DFT results

DFT (PBEsol) predicts that TaGeSi(0001) [P3₂12, No. 153] (11.1 Å thick film) has a specific surface energy of 2.30 J/m².
DFT (PBEsol) predicts that the neutral point defect V(In) (site 1 of 3) in ordered In₀.₇₅Al₀.₂₅P₀.₂₅As₀.₇₅ [P3m1, No. 156] (simulation box of 32 atoms) has a mean outward relaxation of the nearest neighbours around the defect of -0.297 Å and a largest displacement of a host atom of 0.381 Å.
DFT-LDA predicts that TiNiGe(100) [Pnma, No. 62] (12.2 Å thick film) has an avg. NN distance rNN of 2.348 Å, an extent of the slab's atomic coordinates along the surface normal of 11.35 Å and a minimum atomic pair distance r_min of 2.233 Å.
r2SCAN meta-GGA predicts that PtAuSn₈(100) [C222, No. 21] (9.7 Å thick film) (remark: doubtful: the cells may differ in a second way, such as a distortion that only some of them made, so their differences needn't come from the stated change) has an electronic DOS in a window of about ±0.2 eV centered on the Fermi energy of 0.474 states/eV per atom.
PBEsol+SOC gives cubic germanium telluride(100) [Fm3̄m, No. 225] (6.0 Å thick film) an ionization potential of 4.03 eV.
DFT (PBEsol) predicts that the (001) face of karrooite (magnesium dititanate) [Cmcm, No. 63] (10.0 Å thick film) has an ionization potential of 6.13 eV.
DFT (PBEsol) predicts that the neutral point defect V(Sb) in B3 aluminum antimonide (simulation box of 32 atoms) has a mean outward relaxation of the nearest neighbours around the defect of -0.369 Å and a largest displacement of a host atom of 0.369 Å.
DFT (PBE) gives 2H-gold an average Fermi velocity of 12.45 10⁵ m/s.